Calculated properties

wurtzite GaN (P63mc), Ca on Ga's site next to F on N's site, charge 0, spin 1/2, about C1 symmetry, nucleus: Ga with 4 N at 1.93 to 1.95 Å, 3.12 Å from the atom with the most spin / PBEsol on HSE06 geometries (remark: this charge is never the stable one; the isotropic part lacks core polarization) / A_iso(⁶⁹Ga): 109 MHz / axial hyperfine coupling constant b of ⁶⁹Ga (with A∥ = a + 2b): 3.82 MHz
β-gallia (C2/m), Au-for-Ga substitution, charge -1, spin 1/2, on the Ga site with 6 O at a mean 2.00 Å, about C1 symmetry, nucleus: Ga with 4 O at 1.80 to 1.86 Å, 3.37 Å from the atom with the most spin / HSE06 (remark: the isotropic part lacks core polarization) / A_iso(⁶⁹Ga): 14.0 MHz / axial hyperfine coupling constant b of ⁶⁹Ga (with A∥ = a + 2b): 2.09 MHz
zinc-blende gallium(III) phosphide (F-43m), Cu-for-Ga substitution, charge 0, spin 1, about C3v symmetry, nucleus: Ga with 4 P at 2.34 to 2.37 Å, 3.8 Å from the atom with the most spin, mean of 3 alike / r2SCAN on HSE06 geometries (remark: sensitive to the k-mesh; rough, as it's sensitive to the k-mesh; the isotropic part lacks core polarization; in a test radical the isotropic part was over 25% off the all-electron value) / A_iso(⁶⁹Ga): 5.12 MHz / axial hyperfine coupling constant b of ⁶⁹Ga (with A∥ = a + 2b): 2.57 MHz
ordered Hf0.5Zr0.5O2 (Pc), Ga–Ti defect pair (Ga_Hf–Ti_Hf), polar orthorhombic phase, Hf and Zr in alternate (001) planes, charge 0, spin 1/2, about C1 symmetry, nucleus: Ga with 4 O at 1.90 to 1.97 Å, part of the defect, 2.81 Å from the atom with the most spin / HSE06 (remark: a lower, rearranged state exists; the isotropic part lacks core polarization) / A_iso(⁶⁹Ga): -9.76 MHz / axial hyperfine coupling constant b of ⁶⁹Ga (with A∥ = a + 2b): 0.39 MHz
wurtzite AlN (P63mc), Ga on Al's site next to Ti on Al's site, charge 0, spin 1/2, about C1 symmetry, nucleus: Ga with 4 N at 1.93 to 1.96 Å, part of the defect, 3.19 Å from the atom with the most spin / r2SCAN on HSE06 geometries (remark: the isotropic part lacks core polarization; in a test radical the isotropic part was over 25% off the all-electron value) / A_iso(⁶⁹Ga): 77.4 MHz / axial hyperfine coupling constant b of ⁶⁹Ga (with A∥ = a + 2b): 3.52 MHz
rutile titania, Ga–Ga defect pair (Ga_Ti–Ga_Ti), charge -1, spin 1/2, about C2 symmetry, nucleus: Ga with 6 O at 1.93 to 2.04 Å, part of the defect, 2.04 Å from the atom with the most spin, mean of 2 alike / r2SCAN on HSE06 geometries (remark: this charge is never the stable one; the isotropic part lacks core polarization; in a test radical the isotropic part was over 25% off the all-electron value) / A_iso(⁶⁹Ga): -56.5 MHz / axial hyperfine coupling constant b of ⁶⁹Ga (with A∥ = a + 2b): -0.89 MHz
zinc-blende gallium(III) arsenide, Ga–N defect pair (Ga_As–N_As), charge 0, spin 1, about Cs symmetry, nucleus: Ga with 3 As at 2.44 to 2.45 Å and 1 Ga at 2.59 Å, 2.59 Å from the atom with the most spin, mean of 2 alike / r2SCAN on HSE06 geometries (remark: the ground state is unsure; the isotropic part lacks core polarization; in a test radical the isotropic part was over 25% off the all-electron value) / A_iso(⁶⁹Ga): 150 MHz / axial hyperfine coupling constant b of ⁶⁹Ga (with A∥ = a + 2b): 35.1 MHz
MgO (Fm-3m), Ga on Mg's site next to Ti on Mg's site, charge 0, spin 1/2, about C2v symmetry, nucleus: Ga with 4 O at 2.08 to 2.24 Å, part of the defect, 2.62 Å from the atom with the most spin / HSE06 (remark: this charge is never the stable one; the isotropic part lacks core polarization) / A_iso(⁶⁹Ga): -1555 MHz / axial hyperfine coupling constant b of ⁶⁹Ga (with A∥ = a + 2b): 3.11 MHz
sapphire (aluminium oxide), Ga–Zr defect pair (Ga_Al–Zr_Al), charge 0, spin 1/2, about C1 symmetry, nucleus: Ga with 6 O at 1.89 to 2.08 Å, part of the defect, 2.85 Å from the atom with the most spin / r2SCAN on HSE06 geometries (remark: this charge is never the stable one; the isotropic part lacks core polarization; in a test radical the isotropic part was over 25% off the all-electron value) / A_iso(⁶⁹Ga): -9.32 MHz / axial hyperfine coupling constant b of ⁶⁹Ga (with A∥ = a + 2b): 0.96 MHz